Compound	Symmetry	Case	Functional	Result
Hg2Zn2STe3	Cm	(010) surface, 8.7 Å film	SevenNet-l3i5 (machine-learned potential)	specific surface energy 0.1 J m⁻²
YRh4Ge2(001) slab	P4_2/mnm	9.6-Å-thick slab	DFT (r2SCAN)	average distance from each atom to its closest neighbor 2.505 Å; distance between the top and bottom atomic planes of the slab 7.885 Å; shortest interatomic distance 2.410 Å